First-principles data

HSE06 gives a (010)-oriented surface of Mo2N3 (space group #8) (8.5 Å film) an electron affinity of 4.07 eV.

Experimentally, Mg2GeO4 (olivine structure, Pnma) has a longitudinal speed of sound of 7.4 km/s (polycrystal, bulk density 4.028 g/cm3) and a transverse speed of sound of 4.16 km/s (polycrystal, bulk density 4.038 g/cm3). Experimentally, Mg2GeO4 (spinel, Fd-3m) has a shear modulus of 110 GPa (single crystal, 298 K). rigid-ion Morse (force field) gives Mg2GeO4 (space group Pbam) a Hill shear modulus of 94.17 GPa, a Hill Young's modulus EH of 239.8 GPa, a VRH Poisson's ratio of 0.273, a speed of sound (longitudinal, polycrystalline) of 8.252 km/s, a vt (polycrystal) of 4.609 km/s and a Debye temperature (elastic) of 711.1 K.

r²SCAN predicts that Sr4SnO6 (space group R-3c) has an electron band mass of 0.36 m0.

HSE06 gives the (100) surface of SnPtO4 (space group Cmmm) (9.8 Å film) an electron affinity of 7.46 eV.

HSE06 gives platinum-site arsenic in Cu3Pt (space group #221) (1 in 8) an electronic DOS in a window of about ±0.4 eV centered on the Fermi energy of 0.211 states/eV per atom.

mBEEF predicts that FePbSn (space group #46) (remark: doubtful: it includes the strain energy of another functional's geometry) has a formation enthalpy of 0.14 eV atom⁻¹.

r²SCAN gives BaCuLaS3 (space group #11) a shortest interatomic contact of 2.323 angstrom.

r²SCAN gives a (100)-oriented surface of AgBaSi (space group #71) (4.5 Å film) an E_surf of 0.71 J/m2.

r²SCAN predicts that a neutral Al-on-Pt antisite in RuCo2PtAl4 (space group R-3m) (32-atom cell) has an electronic DOS in a window of about ±0.4 eV centered on the Fermi energy of 0.375 states/eV per atom.

HSE06 predicts that silver-site zinc in AgGaLa6 (space group #12) (1 in 4) has an electronic DOS in a window of about ±0.4 eV centered on the Fermi energy of 1.054 states/eV per atom.

PET-OMat-S (machine-learned potential) gives In substituting for Si in KLaSiSe4 (space group P21) (1 in 4) an energy of substitution of 1.08 eV.

PBEsol predicts that the neutral carbon self-interstitial in Al2C2HfZr3 (space group #156) (32-atom cell) has an electronic DOS in a window of about ±0.4 eV centered on the Fermi energy of 0.415 states/eV per atom.

HSE06 predicts that oxygen-site nitrogen (next to 6 Ba) in Ba3NiO4 (space group #167) (1 in 16) has a calculated largest Eg near the Fermi energy of 1.671 eV, a calculated HOMO-LUMO energy gap ΔEHL of 1.671 eV, a total spin magnetic moment of the cell of 9 μ_B and a maximum local spin moment of 1.529 μ_B.

When undoped MoNiO4 (C2/m) is measured, the band gap is 2.2 eV. HSE12 predicts that molybdenum-site sodium (site 2 of 2) in α-MoNiO4 (1 in 4) has a calculated largest Eg near the Fermi energy of 2.889 eV, a calculated HOMO-LUMO energy gap ΔEHL of 2.889 eV, a total spin magnetic moment of the cell of 7 μ_B and a maximum local spin moment of 1.765 μ_B.

HSE06 predicts that ClHORb2 (space group #11) has a calculated Eg of 5.13 eV.

PBEsol predicts that a (11-20)-oriented surface of KScSe2 (space group #160) (5.9 Å film) has a VBM depth below vacuum of 4.33 eV.

SOGGA predicts that a neutral S vacancy (site 3 of 8) in Cd3Hg4ZnS8 (space group Pm) (32-atom cell, from the pure elements) (remark: doubtful: it includes the strain energy of another functional's geometry) has an energy of formation of 1.87 eV.

PET-OMat-S (machine-learned potential) gives NiRhTa2V4 (space group #6) a cell volume per atom of 14.4 Å^3/atom.

HSE06 predicts that rhodium-site palladium (site 1 of 3) in B4Ir3Rh3Sc2 (space group #10) (1 in 6) has an electronic DOS in a window of about ±0.4 eV centered on the Fermi energy of 0.242 states/eV per atom.

rVV10 gives a (001)-oriented surface of CaInMg (space group #129) (16.4 Å film) (remark: doubtful: it includes the strain energy of another functional's geometry) an E_surf of 0.57 J/m2.

r²SCAN+rVV10 gives an ultrathin sheet of beta-CoH2O2 (2 layers) a cleavage energy of 0.72 J/m2.

HSE12s predicts that NiPd3Se6 (space group #146) has an electronic DOS in a window of about ±0.4 eV centered on the Fermi energy of 0.418 states/eV per atom.

r²SCAN predicts that a (11-20)-oriented surface of NiRuSi3W (space group #160) (7.8 Å film) has an electronic DOS in a window of about ±0.2 eV centered on the Fermi energy of 0.413 states/eV per atom.

PBEsol predicts that B2 FeSi has an electronic DOS in a window of about ±0.2 eV centered on the Fermi energy of 0.352 states/eV per atom and a mean Fermi speed of 1.800 10⁵ m/s.